First-principles data

bcc Fe (Im-3m), manganese substitutional, 3.12% Mn doping / DFT-PBEsol / unit-cell parameter a 2.786 angstrom / mean distance between the dopant and its 8 nearest neighbours 2.404 angstrom / atomic volume change ΔΩ/Ω0 -0.172 %
SiGeO4 (C2221) / DFT-PBEsol / unit-cell parameter a 7.042 angstrom / b-axis lattice constant 7.046 angstrom / c-axis length 6.996 angstrom / theoretical density 3.151 g/cm³ / nearest-neighbor distance averaged over all atoms 1.660 angstrom / minimum distance between any two atoms 1.640 angstrom
tetragonal AlN2Ni6Tl (P4/mmm), zinc on the nickel site (12-fold site), 8.33% Zn doping / DFT-PBEsol / unit-cell parameter a 3.810 angstrom / c-axis length 7.688 angstrom / mean distance between the dopant and its 2 nearest neighbours 1.992 angstrom / atomic volume change ΔΩ/Ω0 2.567 %
orthorhombic Bi2Ca2OSr2 (Imm2) / DFT-PBEsol / atomic volume 28.6 Å³ per atom
triclinic S6SeTe3Zn10 (P1) / PET-OMat-S+D3(BJ) (machine-learned potential) / atomic volume 22.1 Å³ per atom
Pd, (110) surface plane, d_slab = 5.5 Å / vdW-DF-C09 (remark: doubtful: it includes the strain energy of another functional's geometry) / surface energy σ 2.35 J/m² [experimental value: Pd (fcc, Fm-3m): mean surface energy = 2.1 J/m²]
RuAuGe2 (Pmn21), (100) surface, 3.7 Å film / DFT (LDA) (remark: doubtful: it includes the strain energy of another functional's geometry) / surface energy σ 1.23 J/m²
tetragonal Ba2O8TeW (I-4) / DFT-PBEsol / average electron effective mass 0.92 m₀
orthorhombic HfO4V (Cmmm) / DFT-PBEsol (remark: doubtful) / average DOS within approximately ±0.4 eV of the Fermi level 0.444 states/eV per atom / spin polarization near the Fermi level 97.98 %
hexagonal FePd (P6_3/mmc), (10-10) surface plane, d_slab = 7.0 Å / SevenNet-0 (machine-learned potential) / surface energy σ 1.48 J/m²
GaBAsSb (R3m), neutral As-on-Sb antisite, 28-atom cell, from the pure elements / DFT (LDA) / energy of formation -0.03 eV
zinc-blende SiGe (F-43m), (110) surface, 5.9 Å film, hydrogen-capped / DFT-PBE / electron affinity 2.88 eV